Computed values

rhombohedral Bi1 In1 Te2 (space group R-3m), compare: mixture
functional: BEEF-vdW against the same mixture relaxed again
remark: relaxed again to a volume 10% larger than its try's
BEEF-vdW decomposition energy ΔEd (compound minus competing-phase mixture): -3 meV atom⁻¹

hexagonal Eu1 Gd1 P2 Pd2(10-14) surface (space group P6₃/mmc)
functional: DFT (r2SCAN)
surface formation energy: 1.08 J/m2

orthorhombic thallium cadmium triiodide (TlCdI₃) (space group Pnma)
functional: DFT (r2SCAN)
volumetric mass density: 6.16 g cm⁻³
energy above the convex hull of competing phases: 5 meV atom⁻¹
cohesive energy (E_coh): 2.12 eV per atom

Mg31NbC48 (space group Cm)
functional: r²SCANh
remark: the magnetic order is undecided
maximum local moment m_max: 0.38 μ_B
magnetization: 0.01 T

monoclinic B1 P2 Rb3(11-1) surface (space group C2/c)
functional: r²SCAN+rVV10
surface formation energy: 0.29 J/m2

MgCd4Se5 (space group I-4)
functional: hybrid DFT (HSE06)
theoretical minimum direct energy gap: 1.94 eV
theoretical Eg (with SOC): 1.80 eV

Zr4CuGe (space group I422), (112) surface
functional: DFT (r2SCAN)
surface formation energy: 1.82 J/m2

monoclinic Al1 As1 Ga2 Te3 (space group Pc)
functional: hybrid DFT (HSE06)
theoretical minimum direct energy gap: 1.07 eV
theoretical Eg (with SOC): 0.92 eV

rhombohedral C2 Hf1 Mo1 (space group R3m), temperature: 1600
functional: PET-MAD, by classical dynamics
average linear CTE (300–1600 K, MD with a universal MLIP): 6.5 10⁻⁶/K

Ca2Mg7 (space group R-3m), (01-12) surface
functional: DFT (r2SCAN)
surface formation energy: 0.72 J/m2

triclinic Lu2 O7 V2 (space group P-1)
functional: r²SCAN+U
bulk modulus: 122 GPa

Zn2VN3 (space group Cmc21), (100) surface
functional: DFT (r2SCAN)
surface formation energy: 1.15 J/m2

Ba2BN2Br (space group R-3m)
functional: r²SCAN+rVV10
formation energy per atom: -1.61 eV per atom

tetragonal Al5 Hf1 Ti2 (space group I4/mmm)
functional: DFT (r2SCAN)
shear modulus G: 86 GPa
E: 207 GPa

CaPd2Al3 (space group P6/mmm)
functional: DFT (r2SCAN)
net magnetic moment μ: 0.00 μB per atom

trigonal In1 Pt2 Te3 (space group P-3m1), pH: 0
functional: DFT (r2SCAN)
r²SCAN electrosorption potential of OH: 0.43 V
electrosorption valency γ(OH) computed with the r2SCAN functional: -0.90

orthorhombic B1 F7 Sn2 (space group Pnma)
functional: r²SCAN+rVV10
volumetric mass density: 4.15 g cm⁻³
energy above the convex hull of competing phases: -7 meV atom⁻¹
cohesive energy (E_coh): 4.68 eV per atom

spinel zinc gallate
functional: the RPA on formation and cohesion (on r²SCAN's orbitals)
random-phase-approximation (RPA) formation energy: -2.08 eV per atom
RPA cohesive energy: 4.42 eV per atom

rhombohedral O2 Sr1 Tl2 (space group R-3m)
functional: r²SCAN+rVV10
formation energy per atom: -1.66 eV per atom

orthorhombic O5 Ti2 Y1 (space group Pmn2₁), Vac_Ti (q = 0) center
functional: r²SCAN+U
vacancy-induced change in total magnetic moment: 4 μ_B

triclinic La2 Sn3 (space group P-1), Hᵢ center
functional: DFT (r2SCAN)
single-atom hydrogen binding energy in the host: 0.06 eV
partial atomic volume of a single added H atom: 3.3 Å3
M_tot(host cell + one H atom) − M_tot(host cell): 0.00 μ_B

AgZnInSe3 (space group C2221)
functional: DFT (r2SCAN)
net magnetic moment μ: 0.00 μB per atom

tetragonal Si3 Y1 (space group I4/mmm)
functional: DFT-PBEsol
bulk modulus: 98 GPa

MgCdTe2 (space group Pmn21)
functional: r²SCAN+rVV10
formation energy per atom: -0.77 eV per atom